PBEsol on HSE06 geometries predicts that Hg on the Al site (Hg_Al) in α-aluminum(III) oxide (charge +1, spin 1, about C3 symmetry, nucleus: Al with 6 O at 1.83 to 2.03 Å, 2.82 Å from the atom with the most spin) (remark: the isotropic part lacks core polarization) has an isotropic ²⁷Al HFCC of -5.32 MHz and a b(²⁷Al) = (A_∥ − A_iso)/2 of 0.23 MHz.

PBEsol on HSE06 geometries gives a defect pair of Ti on the Al site and O on the N site (Ti_Al–O_N) in aluminium nitride (charge -1, spin 3/2, about C1 symmetry, nucleus: Al with 4 N at 1.87 to 1.90 Å, 5.3 Å from the atom with the most spin) (remark: the isotropic part lacks core polarization) an isotropic ²⁷Al HFCC of 9.05 MHz and a b(²⁷Al) = (A_∥ − A_iso)/2 of 0.47 MHz.